Computed values

compound  symmetry  case  method  result
Sc3Ru2Tl  P4/mmm  -  SG4  lowest optical-branch frequency at the BZ center (negative for an imaginary mode) 67.17 cm⁻¹
SrPbTi₂SnO₈  Cm, no. 8  -  MACE-MPA-0 (machine-learned potential)  lowest optical-branch frequency at the BZ center (negative for an imaginary mode) 20.98 cm⁻¹
Na4KI5  Immm  -  GGA-PBEsol  lowest optical-branch frequency at the BZ center (negative for an imaginary mode) 31.37 cm⁻¹; orientationally averaged electronic relative permittivity ε_r,∞ 3.358; mean long-wavelength refractive index 1.833
Cu-Ag-Zn compound CuAgZn₂  Fm3̄m, no. 225  -  HISS  lowest optical-branch frequency at the BZ center (negative for an imaginary mode) 119.7 cm⁻¹
ordered HgSe₀.₅Te₀.₅  Pmm2, no. 25  -  r²SCAN  lowest optical-branch frequency at the BZ center (negative for an imaginary mode) 10.34 cm⁻¹
Mo-W-Al compound Mo₄W₃Al  Pmmm, no. 47  -  EAM (force field)  lowest optical-branch frequency at the BZ center (negative for an imaginary mode) 91.08 cm⁻¹
Cd4HgSeTe4  I-4  -2.4% uniaxial strain along [110]  Stillinger-Weber (force field)  lowest optical-branch frequency at the BZ center (negative for an imaginary mode) 65.37 cm⁻¹
Ag-Cu-In-Bi compound AgCuIn₂Bi₂  F222, no. 22  -  GGA-PBEsol  lowest optical-branch frequency at the BZ center (negative for an imaginary mode) 36.77 cm⁻¹